{"compound": "β-MoSi2", "space_group": "P6222", "method": "PBE", "lattice constant a [Å]": 4.614, "lattice constant c [Å]": 6.609, "density [g/cm³]": 6.219, "mean distance to the nearest neighbour [Å]": 2.569, "shortest distance from Mo to another atom [Å]": 2.580, "measured": "a = 4.642 Å (CrSi2 type (C40), high-temperature), density = 6.29 g/cm³ (C40, hexagonal, X-ray)"}
{"compound": "SnZr2Mg4SiN8", "space_group": "P1", "system": "constrained to the Mg4Ge2SnSiN8 lattice", "method": "HSE06@PBE", "calculated smallest direct gap [eV]": 4.374}
{"compound": "MoCrC2", "space_group": "Pmm2", "method": "PBEsol", "calculated band gap [eV]": 0.00}
{"compound": "SiO2", "space_group": "Fd-3m", "system": "ε = +2.4% along [111], all other strain components zero", "method": "LDA", "lowest optical phonon at the zone centre (negative if imaginary) [cm⁻¹]": 13.72}
{"compound": "Ni", "space_group": "Fm-3m", "method": "r2SCAN", "net magnetic moment [μB per atom]": 0.76, "measured": "saturation moment per atom = 0.605 μB (absolute saturation)"}
{"compound": "Ti2CoZnCa6O12", "space_group": "R32", "method": "SevenNet-l3i5 (machine-learned potential)", "remark": "without LO-TO splitting", "highest zone-center phonon frequency [cm⁻¹]": 665}
{"compound": "Ta4OsFe2Ir", "space_group": "R-3m", "system": "-2.4% uniaxial strain along [0001]", "method": "r2SCAN", "density of states within about 0.2 eV of the Fermi level [states/eV per atom]": 0.619, "spin polarisation near the Fermi level [%]": 38.06, "largest spin moment on one atom [μB]": 2.114, "energy relative to the unstrained cell [meV/atom]": 7.555, "uniaxial stress, positive in tension [GPa]": -6.680}
{"compound": "ScIn5N6", "space_group": "Pmm2", "method": "LDA", "remark": "doubtful: the gap is so narrow that the bands may be inverted", "mean electron effective mass [electron masses]": 0.07}
{"compound": "SnGaCuAg5", "space_group": "Pmm2", "system": "pressure: 2.5 GPa", "method": "revPBE", "volume [Å³ per atom]": 17.8}
{"compound": "TaTiSe4", "space_group": "Cmmm", "method": "PBEsol", "density [g/cm³]": 6.743, "mean distance to the nearest neighbour [Å]": 2.498, "lattice constant a [Å]": 8.734, "lattice constant b [Å]": 8.885, "lattice constant c [Å]": 3.457, "mean distance from the Se site to its 3 nearest neighbours [Å]": 2.532}
{"compound": "PdS2", "system": "2D form", "method": "WC", "remark": "doubtful", "hole mass (harmonic mean over directions) [m_e]": 2.515}
{"compound": "WZrS2", "space_group": "Pmm2", "system": "uniaxial strain ε = -2% along [010]", "method": "rev-vdW-DF2", "remark": "doubtful", "energy relative to the unstrained cell [meV/atom]": 5.019}
{"compound": "Hf2YKSe6", "space_group": "Amm2", "method": "PBEsol", "volume [Å³ per atom]": 27.8}
{"compound": "ZnCd3Se4", "space_group": "P3m1", "system": "+3% [11-20]/[1-100] shear strain", "method": "GLLB-SC", "hole mass (harmonic mean over directions) [m_e]": 0.293}
{"compound": "NiNbSi", "space_group": "F-43m", "method": "r2SCAN", "lowest optical phonon at the zone centre (negative if imaginary) [cm⁻¹]": 257.1}
{"compound": "TiMoZr2Se8", "system": "2D form", "method": "PBE", "net magnetic moment [μB per atom]": 0.05}
{"compound": "TiHfO4", "space_group": "P2_1", "method": "PBE", "shortest distance from Ti to its first shell of neighbours [Å]": 1.873, "longest distance from Ti to its first shell of neighbours [Å]": 2.250}
{"compound": "wurtzite InN", "space_group": "P63mc", "system": "+2.4% uniaxial strain along [0001], other dimensions held", "method": "PBEsol", "energy relative to the unstrained cell [meV/atom]": 5.659, "uniaxial stress, positive in tension [GPa]": 5.341}
{"compound": "Al2InSc2N5", "space_group": "Imm2", "system": "Imm2-ordered, unlike-pair fraction 37%", "method": "r2SCAN", "calculated band gap [eV]": 1.77}
{"compound": "SnTi3", "space_group": "Pm-3m", "system": "uniaxial strain ε = +0.75% along [001]", "method": "SevenNet-l3i5 (machine-learned potential)", "remark": "without LO-TO splitting", "highest zone-center phonon frequency [cm⁻¹]": 187}
{"compound": "Hg2PBr", "space_group": "R3m", "method": "PET-MAD-S 1.6 (machine-learned potential)", "remark": "doubtful: it includes the strain energy of another functional's geometry", "formation energy [eV per atom]": -0.18}
{"compound": "RbCuTiN2", "space_group": "P-4m2", "method": "TPSS", "calculated band gap [eV]": 0.91}
{"compound": "Ti3NbSi2Ge2", "space_group": "Pm", "system": "biaxially strained by -1.5% in the (001) plane", "method": "r2SCAN+D3(BJ)", "remark": "doubtful: it includes the strain energy of another functional's geometry", "energy relative to the unstrained cell [meV/atom]": -2.485}
{"compound": "Bi2ZrSr", "space_group": "R-3m", "method": "PBE", "formation energy [eV per atom]": -0.57}